r2SCAN predicts that Cs2RbLuF6 [P21/c] has a static relative permittivity of 8.6.
PBEsol predicts that ThNCl [P4/nmm] (temperature: 300) has a κL in the highest-conductivity direction (BTE, PBEsol, 300 K) of 10.83 W m-1 K-1, a smallest principal value of the PBEsol lattice thermal conductivity tensor at 300 K of 1.99 W m-1 K-1, a ratio of highest to lowest directional phonon thermal conductivity at 300 K calculated with PBEsol of 5.5, an average lattice thermal conductivity of the isotopically pure crystal at 300 K (BTE, PBEsol) of 7.95 W m-1 K-1, an average fractional linewidth Γ/ω at T = 300 K from the phonon BTE with PBEsol force constants of 1.7 % and a thermal-conductivity-weighted median phonon mean free path Λ50 at 300 K (Boltzmann transport, PBEsol) of 15.5 nm.
r2SCAN predicts that BiBr3 [R-3] has an ε∞ of 4.60.
r2SCAN+rVV10 gives In2Bi [P63/mmc] a density of 8.58 g/cm³, a signed distance to the hull of all other phases (positive above) of 48 meV/atom, a cohesive energy per atom of 2.59 eV/atom and a N(EF) of 0.42 per eV per atom.